Computed values

- In4CdSb4S (space group #160): r2SCAN meta-GGA E_form -0.3 eV/atom
- ordered GaAs0.75Sb0.25 (space group #115): Hartree-Fock theoretical minimum direct band gap 6.768 eV [experiment: GaAs0.75Sb0.25 (alloy, F-43m): band gap = 1.08 eV (film, 300 K, photoemission)]